{"formula": "otherwise H-terminated Si(111)", "case": "reaction SiH3Cl(g) → SiH3* + Cl* (dissociative adsorption) at two neighbouring top atoms (bare Si and bare Si), cell cross-section 1.15 nm² parallel to the surface", "xc": "transition-state theory on RPBE//r2SCAN+rVV10", "remark": "r2SCAN+rVV10 missed its lab check on barriers", "log10 of the rate of crossing the barrier in s⁻¹ (from the gas at 1 Torr, per free site, 400 °C)": -1.0, "log10 of the rate of crossing the barrier in s⁻¹ (from the gas at 1 Torr, per free site, 600 °C)": -0.2, "log10 of the rate of crossing the barrier in s⁻¹ (from the gas at 1 Torr, per free site, 800 °C)": 0.3, "log10 of the rate of crossing the barrier in s⁻¹ (from the gas at 1 Torr, per free site, 1000 °C)": 0.7}
{"formula": "α-cristobalite SiO2(101) with 4.9 single silanols per nm²", "case": "reaction O-Ru(C5H5)* + H2O → O-Ru(OH)* + CpH (co-reactant's ligand exchange; following O-H* + RuCp2 → O-Ru(C5H5)* + CpH; the grafted Ru is bonded to one O and one OH of the surface), 1.63 nm² cell", "xc": "transition-state theory on rev-vdW-DF2//r2SCAN+rVV10", "remark": "r2SCAN+rVV10 missed its lab check on barriers; a lower path may exist; a spin crossing wasn't calculated; the products lie above the transition state", "log10 of the rate of crossing the barrier in s⁻¹ (from the gas at 1 Torr, per free site, 200 °C)": -0.9, "log10 of the rate of crossing the barrier in s⁻¹ (from the gas at 1 Torr, per free site, 300 °C)": -0.5, "log10 of the rate of crossing the barrier in s⁻¹ (from the gas at 1 Torr, per free site, 400 °C)": -0.3, "log10 of the rate constant of crossing the barrier in s⁻¹ (from the adsorbed state, 100 °C)": -1.7, "log10 of the rate constant of crossing the barrier in s⁻¹ (from the adsorbed state, 200 °C)": 1.2, "log10 of the rate constant of crossing the barrier in s⁻¹ (from the adsorbed state, 300 °C)": 3.0}
{"formula": "clean Si(001)-2×1, with one Ga atom in the nearest like top site that isn't bonded to the site", "case": "reaction SiH2Cl2(g) → SiHCl2* + H* (dissociative adsorption) at the two atoms of one dimer (bare Si and bare Si), 2.36 nm² cell", "xc": "transition-state theory on RPBE//r2SCAN+rVV10", "remark": "r2SCAN+rVV10 missed its lab check on barriers", "log10 of the rate of crossing the barrier in s⁻¹ (from the gas at 1 Torr, per free site, 400 °C)": -2.2, "log10 of the rate of crossing the barrier in s⁻¹ (from the gas at 1 Torr, per free site, 600 °C)": -1.3, "log10 of the rate of crossing the barrier in s⁻¹ (from the gas at 1 Torr, per free site, 800 °C)": -0.8, "log10 of the rate of crossing the barrier in s⁻¹ (from the gas at 1 Torr, per free site, 1000 °C)": -0.3}
{"formula": "4H-SiC(000-1) with H on all other sites", "case": "reaction C2H2(g) → C2H2* (addition to dangling bonds; one C atom bonds to the bare site) at a bare C atom, H on an adjacent C, 0.98 nm² surface cell", "xc": "transition-state theory on RPBE//r2SCAN+rVV10", "remark": "r2SCAN+rVV10 missed its lab check on barriers", "log10 of the rate of crossing the barrier in s⁻¹ (from the gas at 1 Torr, per free site, 1100 °C)": 2.1, "log10 of the rate of crossing the barrier in s⁻¹ (from the gas at 1 Torr, per free site, 1350 °C)": 2.5, "log10 of the rate of crossing the barrier in s⁻¹ (from the gas at 1 Torr, per free site, 1600 °C)": 2.7}
{"formula": "clean Ge-terminated Si(001)-(2×1) (three Ge layers)", "case": "reaction Ge2H6(g) → GeH3* + GeH3* (dissociative adsorption; the two halves go to facing atoms of two dimer rows) at whichever two nearby dimer atoms give the lowest path (bare Ge and bare Ge), cell cross-section 2.36 nm² parallel to the surface", "xc": "transition-state theory on r2SCAN+rVV10", "remark": "this method missed its lab check on barriers", "log10 of the rate of crossing the barrier in s⁻¹ (from the gas at 1 Torr, per free site, 400 °C)": 0.6, "log10 of the rate of crossing the barrier in s⁻¹ (from the gas at 1 Torr, per free site, 600 °C)": 0.9, "log10 of the rate of crossing the barrier in s⁻¹ (from the gas at 1 Torr, per free site, 800 °C)": 1.1, "log10 of the rate of crossing the barrier in s⁻¹ (from the gas at 1 Torr, per free site, 1000 °C)": 1.2, "log10 of the rate constant of crossing the barrier in s⁻¹ (from the adsorbed state, 400 °C)": 7.1, "log10 of the rate constant of crossing the barrier in s⁻¹ (from the adsorbed state, 600 °C)": 8.2}
{"formula": "clean germanium (001) 2×1 surface under an equibiaxial in-plane strain of −1.5%", "case": "reaction Si2H6(g) → Si2H5* + H* (dissociative adsorption) at the two atoms of one dimer (bare Ge and bare Ge), cell cross-section 2.48 nm² parallel to the surface", "xc": "transition-state theory on RPBE//r2SCAN+rVV10", "remark": "r2SCAN+rVV10 missed its lab check on barriers", "log10 of the rate of crossing the barrier in s⁻¹ (from the gas at 1 Torr, per free site, 300 °C)": -5.8, "log10 of the rate of crossing the barrier in s⁻¹ (from the gas at 1 Torr, per free site, 400 °C)": -4.7, "log10 of the rate of crossing the barrier in s⁻¹ (from the gas at 1 Torr, per free site, 500 °C)": -3.9}
{"formula": "hydroxylated m-HfO2(001), OH_br density = 7.6 nm⁻² (br = bridging)", "case": "reaction O-H* + ZnEt2 → O-ZnEt* + C2H6 (first ligand exchange), cell cross-section 1.06 nm² parallel to the surface", "xc": "transition-state theory on rev-vdW-DF2//r2SCAN+rVV10", "remark": "r2SCAN+rVV10 missed its lab check on barriers", "log10 of the rate of crossing the barrier in s⁻¹ (from the gas at 1 Torr, per free site, 100 °C)": 3.9, "log10 of the rate of crossing the barrier in s⁻¹ (from the gas at 1 Torr, per free site, 200 °C)": 3.0, "log10 of the rate of crossing the barrier in s⁻¹ (from the gas at 1 Torr, per free site, 300 °C)": 2.4, "log10 of the rate of crossing the barrier in s⁻¹ (from the gas at 1 Torr, per free site, 400 °C)": 2.0, "log10 of the rate constant of crossing the barrier in s⁻¹ (from the adsorbed state, 100 °C)": 6.7, "log10 of the rate constant of crossing the barrier in s⁻¹ (from the adsorbed state, 200 °C)": 7.9}
{"formula": "amorphous Si3N4 surface with 4.3 F/nm² and 4.3 NH/nm²", "case": "etch step (*N)2SiF2 + CF4(g) → (*N)SiF3 + *N(CF3) (CF4 breaking the Si-N back bond; once the site has reacted with 1 HF), site: Si, initial bonds: F 1.58 Å, F 1.58 Å, N 1.72 Å, N 1.74 Å, bond broken: 1.72 Å, cell area: 1.16 nm²", "xc": "transition-state theory on r2SCAN+rVV10", "remark": "this method missed its lab check on barriers; its edge-sharing tetrahedra may be unusually reactive; one patch of a glass that a learned potential made; one site of one small amorphous model; the surface is metastable, as it has a lower form", "log10 of the rate of crossing the barrier in s⁻¹ (from the gas at 1 Torr, per free site, 25 °C)": -52.4, "log10 of the rate of crossing the barrier in s⁻¹ (from the gas at 1 Torr, per free site, 250 °C)": -29.1, "log10 of the rate of crossing the barrier in s⁻¹ (from the gas at 1 Torr, per free site, 600 °C)": -16.5, "log10 of the rate constant of crossing the barrier in s⁻¹ (from the adsorbed state, 25 °C)": -47.4, "log10 of the rate constant of crossing the barrier in s⁻¹ (from the adsorbed state, 250 °C)": -22.1, "log10 of the rate constant of crossing the barrier in s⁻¹ (from the adsorbed state, 600 °C)": -8.7}